Calculated properties

MgLa2Ni4Sb3 (P-4m2), neutral Sb vacancy (4-fold site), 30-atom cell, from the pure elements / PET-OMat-S (machine-learned potential) / E_f: 3.59 eV
Hf2ZnN, (11-20) film, about 10 Å thick (on the ordered crystal's own axes), with Cd for the outermost Zn / hybrid DFT (HSE06) / work function: 3.50 eV
monoclinic PtPd2Te4Se2 (Cm), S incorporated on the Se sublattice (next to 3 Pd), 1 in 6 / MACE-MPA-0 (machine-learned potential) / ΔE_sub: 0.24 eV
monoclinic Ba2Mg2BiAsH2 (P21/m) / DFT (r2SCAN) / volume: 24.9 Å³ per atom
(010) monoclinic MgLa2IrO6 surface (P21/c), 11.2 Å film / HISS (remark: doubtful: this k-mesh is coarse for a metal) / CBM depth below vacuum: 3.55 eV
trigonal Sb6SeTe8 (P3m1), I incorporated on the Te sublattice (site 7 of 8), 1 in 32 / DFT (LDA) / theoretical HOMO-LUMO gap: 0.000 eV
monoclinic TiNi2Si6 (C2/m) / hybrid DFT (HSE06) / density of states within about 0.4 eV of the Fermi energy: 0.294 states/eV per atom
CrFe3Sb4 (P-3m1), (10-10) surface, 6.8 Å film / DFT-PBEsol / surface formation energy: 1.38 J/m²
triclinic Ba8SnGe3P8 (P1) / hybrid DFT (HSE06) / theoretical E_gap: 0.95 eV
(010) orthorhombic MgZn2S3 surface (Imm2), 17.4 Å film / WC / IP: 6.41 eV
tetragonal ScPtPd2 (P4/mmm), neutral Sc vacancy defect, 32-atom cell / DFT (r2SCAN) / average nearest-neighbor outward relaxation at the defect site: -0.028 Å / maximum change in position of a host atom: 0.040 Å
monoclinic FeTa2S6 (C2/m), atomically thin sheet, 1 layer / rVV10 / cleaving energy: 0.43 J/m²